Relaxed structures from a DFT study of P substituting for Rh at the Σ3 (111)[1-10] symmetric tilt grain boundary in CsCl-type RhAl

They can include metastable forms and reference structures, such as a clean host or a free molecule. Learned potentials proposed many of the starting structures, and made any amorphous part.

A slab (Al56PRh55), relaxed in r2SCAN with the first 20 atoms held:
112
Lattice="8.4246 0 0 4.2123 7.2959 0 0 0 36.31" pbc="T T F"
Rh 4.208 2.438 16.63
Rh 8.42 2.438 16.63
Rh 6.314 6.086 16.63
Rh 10.526 6.086 16.63
Al 4.208 0.006 17.323
Al 8.421 0.006 17.323
Al 6.314 3.654 17.323
Al 10.527 3.654 17.323
Rh 2.102 1.222 18.542
Rh 6.314 1.222 18.542
Rh 4.208 4.87 18.542
Rh 8.42 4.87 18.542
Al 4.208 0.006 19.759
Al 8.421 0.006 19.759
Al 6.314 3.654 19.759
Al 10.527 3.654 19.759
Rh 4.208 2.438 20.448
Rh 8.42 2.438 20.448
Rh 6.314 6.086 20.448
Rh 10.526 6.086 20.448
P 2.1 1.22 5.798
Rh 4.047 2.342 6.456
Rh 8.579 2.343 6.457
Rh 10.526 6.083 6.482
Rh 6.314 6.27 6.458
Al 6.313 3.652 7.034
Al 10.526 3.738 7.14
Al 8.496 7.256 7.142
Al 12.557 7.257 7.141
Rh 6.314 1.278 8.052
Rh 4.258 4.839 8.051
Rh 8.369 4.839 8.051
Rh 2.101 1.219 8.155
Al 4.223 2.445 8.894
Al 8.405 2.445 8.895
Al 6.314 6.067 8.896
Al 10.526 6.084 8.864
Rh 4.199 0.01 9.787
Rh 8.429 0.01 9.787
Rh 10.526 3.643 9.786
Rh 6.314 3.653 9.8
Al 6.314 1.221 10.576
Al 4.208 4.868 10.576
Al 8.419 4.868 10.576
Al 2.101 1.22 10.673
Rh 4.211 2.44 11.5
Rh 8.416 2.44 11.5
Rh 6.314 6.081 11.501
Rh 10.526 6.084 11.474
Al 4.212 0.002 12.321
Al 8.416 0.002 12.321
Al 6.314 3.653 12.32
Al 10.526 3.657 12.321
Rh 2.102 1.222 13.213
Rh 6.314 1.218 13.193
Rh 4.204 4.871 13.193
Rh 8.424 4.871 13.193
Al 4.21 2.438 14.077
Al 8.418 2.438 14.077
Al 6.314 6.084 14.076
Al 10.526 6.085 14.072
Rh 4.208 0.005 14.877
Rh 8.42 0.005 14.877
Rh 6.314 3.654 14.874
Rh 10.526 3.654 14.877
Al 2.102 1.222 15.843
Al 6.314 1.22 15.834
Al 4.206 4.871 15.833
Al 8.421 4.87 15.833
Al 2.102 1.222 21.246
Al 6.314 1.224 21.238
Al 4.21 4.869 21.238
Al 8.418 4.869 21.238
Rh 4.206 0.006 22.21
Rh 8.422 0.006 22.21
Rh 6.314 3.653 22.204
Rh 10.526 3.651 22.21
Al 4.206 2.435 23.008
Al 8.422 2.435 23.008
Al 6.314 6.086 23.007
Al 10.526 6.085 22.97
Rh 2.102 1.221 23.898
Rh 6.314 1.228 23.884
Rh 4.215 4.863 23.883
Rh 8.413 4.863 23.883
Al 0.005 0.008 24.761
Al 4.198 0.008 24.761
Al 10.526 3.642 24.762
Al 6.314 3.651 24.751
Rh 10.526 6.084 25.52
Rh 4.197 2.427 25.611
Rh 8.431 2.427 25.611
Rh 6.314 6.095 25.61
Al 6.314 1.226 26.459
Al 4.213 4.862 26.458
Al 8.414 4.862 26.458
Al 2.102 1.219 26.562
Rh 0.017 0.014 27.32
Rh 4.186 0.014 27.32
Rh 2.102 3.625 27.318
Rh 6.314 3.65 27.272
Al 10.526 6.079 27.968
Al 4.178 2.416 28.256
Al 8.45 2.416 28.256
Al 6.314 6.113 28.252
Rh 6.314 1.247 28.99
Rh 4.233 4.851 28.99
Rh 8.395 4.851 28.99
Al 6.314 3.646 29.798
Al 10.526 4.177 29.873
Al 8.879 7.033 29.872
Al 12.173 7.033 29.872
